Simulation summary

Compound	System	Functional	Remark	Result
dissociation of adsorbed HCl into adsorbed Cl and H on Al/Ir-terminated IrAl(110)	-	rev-vdW-DF2	this method missed its lab check; the saddle is mainly another motion than the bond's breaking	activation barrier from the adsorbed reactant 0.05 eV; energy of the transition state relative to the gas-phase reactant -0.22 eV
reaction Mo(CH3C(CH2)(CH3)N)((CH3)3CN)* → Mo((CH3)3CN)* + CH3C(CH2)(CH3)N* on Si-terminated hexagonal MoSi2(10-11)	-	RPBE//rev-vdW-DF2	the saddle has no imaginary mode on a rigid slab	activation barrier from the adsorbed reactant 1.07 eV
*CH3CC → *CH2CC + *H over Ru(0001)	-	optB88-vdW//rev-vdW-DF2	the same calculation in rev-vdW-DF2 missed its lab check	activation barrier from the adsorbed reactant 0.83 eV
Al(CH3)3Cl* → Al(CH3)2Cl* + CH3* on Rh(211)	-	optB88-vdW//rev-vdW-DF2	the same calculation in rev-vdW-DF2 missed its lab check; a pose with a barely broken bond is lower	activation barrier from the adsorbed reactant 0.02 eV
reaction Ti(cyclo[CCHCHCHCHCH])* → Ti* + cyclo[CCHCHCHCHCH]* on Si-terminated C54-TiSi2(111)	-	RPBE//rev-vdW-DF2	only an estimate, as no saddle converged; the top lies below the separated reactants or products	activation barrier from the adsorbed reactant 0.49 eV
the reaction cyclo[C(CHCH2)CHCHCHCH]* → cyclo[C(CCH2)CHCHCHCH]* + H* on Ni-terminated δ-Ni2Si(100) (axes b < a < c)	-	optB88-vdW//rev-vdW-DF2	the same calculation in rev-vdW-DF2 missed its lab check	activation barrier from the adsorbed reactant 1.20 eV
the reaction MoCl4* → MoCl3* + Cl* on Mo(110) precovered with 7.1 CH3 per nm²	1.12 nm² cell	r²SCAN+rVV10//rev-vdW-DF2	the same calculation in rev-vdW-DF2 missed its lab check on clean surfaces' barriers	activation barrier from the adsorbed reactant 0.67 eV; energy of the transition state relative to the gas-phase reactant -1.75 eV; energy of the transition state less that on the clean surface, both relative to the gas 3.98 eV
reaction Co(acac)3* → Co(acac)2* + acac* on Al/Co-terminated CoAl(110)	acac: acetylacetonate	RPBE//rev-vdW-DF2	DFT didn't follow the whole path; the reactant is unbound in this method, so this means little	activation barrier from the adsorbed reactant 0.06 eV
Al(N(CH3)2)(CH3)2(ad) dissociation to Al(CH3)2(ad) + N(CH3)2(ad) over Al3Ta(110) (Al termination)	-	optB88-vdW//rev-vdW-DF2	the same calculation in rev-vdW-DF2 missed its lab check	activation barrier from the adsorbed reactant 0.85 eV; energy of the transition state relative to the gas-phase reactant -1.10 eV
decomposition of Al(CH3)* to Al* + CH3* over Cu(111)	-	r²SCAN+rVV10//rev-vdW-DF2	the same calculation in rev-vdW-DF2 missed its lab check	activation barrier from the adsorbed reactant 1.59 eV
CH3CH2CH3_ad → CH3CH2CH2_ad + H_ad on IrSi (011) (Si-terminated, axes b < a < c)	-	optB88-vdW//rev-vdW-DF2	the same calculation in rev-vdW-DF2 missed its lab check	activation barrier from the adsorbed reactant 1.21 eV; energy of the transition state relative to the gas-phase reactant 0.79 eV
CCC* → C2* + C* on the Al-terminated θ-CuAl2 (001) surface	-	RPBE//rev-vdW-DF2	the surface itself rearranges; a much lower path may exist	activation barrier from the adsorbed reactant 1.42 eV
H loss from cyclo[CH2CH2CH2CH2CH]* to the surface, giving cyclo[CH2CH2CH2CHCH]* + H*, on Ir(211)	-	rev-vdW-DF2	this method missed its lab check	activation barrier from the adsorbed reactant 0.02 eV
the reaction CH3NH2* → CH3* + NH2* on Hf/N-terminated HfN(100)	-	rev-vdW-DF2	this method missed its lab check; the program warned about an electronic state	activation barrier from the adsorbed reactant 1.52 eV; energy of the transition state relative to the gas-phase reactant 0.31 eV
the reaction CH4* → CH3* + H* on Al/Ni-terminated NiAl(110)	-	RPBE//rev-vdW-DF2	-	activation barrier from the adsorbed reactant 1.67 eV; energy of the transition state relative to the gas-phase reactant 1.72 eV
the reaction CH3CCHCCH2* → CH3CCHCCH* + H* on Si-terminated NiSi2(111)	-	RPBE//rev-vdW-DF2	-	activation barrier from the adsorbed reactant 1.39 eV
breakdown of SiH3SiHSiH3 already adsorbed on Ni/Si-terminated NiSi(111) into SiH3SiH* and SiH3*	-	rev-vdW-DF2	this method missed its lab check; an earlier saddle may be higher	activation barrier from the adsorbed reactant 0.48 eV
the reaction CH3NCH* → CH2NCH* + H* on N-terminated ε-TaN(10-11)	-	r²SCAN+rVV10//rev-vdW-DF2	the same calculation in rev-vdW-DF2 missed its lab check	activation barrier from the adsorbed reactant 1.21 eV
cleavage of the acetylacetonate ligand from adsorbed Al(C2H5)(acac) on Al/Sc-terminated Al3Sc(111) (both fragments remaining adsorbed)	acac: acetylacetonate	r²SCAN+rVV10//rev-vdW-DF2	the same calculation in rev-vdW-DF2 missed its lab check; the saddle has no imaginary mode on a rigid slab	activation barrier from the adsorbed reactant 0.56 eV
the reaction CH2C(C)CH2* → CH2C(C)CH* + H* on Al-terminated RuAl(100)	-	optB88-vdW//rev-vdW-DF2	the same calculation in rev-vdW-DF2 missed its lab check	activation barrier from the adsorbed reactant 1.94 eV
reaction Co(CO)* → Co* + CO* on Co/Si-terminated CoSi(100) precovered with 13.7 Si per nm²	A = 1.17 nm²	RPBE//rev-vdW-DF2	the barrier may be too high, as the path starts above the reactants' lowest state; the saddle has no imaginary mode on a rigid slab	activation barrier from the adsorbed reactant 1.75 eV
Zn(C2H5)2F* → Zn(C2H5)F* + C2H5* on W(110)	-	r²SCAN+rVV10//rev-vdW-DF2	the same calculation in rev-vdW-DF2 missed its lab check; an adsorbate has partly split	activation barrier from the adsorbed reactant 0.09 eV